Simulation summary

A surface Ru atom (bonded to H, 6 Al and 4 Ru, and to S of the adsorbate; 0.2 Å above the adsorbate-free surface's top heavy atom) beside reacted MeSH (split into CH3S (on Ru) and H (on Ru)) on clean RuAl(110) (coverage 1.00 per nm²) was studied in r²SCAN ΔSCF on r²SCAN+rVV10 geometries (remark: its lab check passed, but had no case like this; other products may be lower), where its Ru 3d5/2 binding energy shift relative to the substrate peak equals 0.45 eV, its initial-state Ru 3d5/2 chemical shift referenced to the substrate signal equals 0.49 eV and its final-state contribution to the Ru 3d5/2 core-level shift relative to the substrate peak equals -0.04 eV.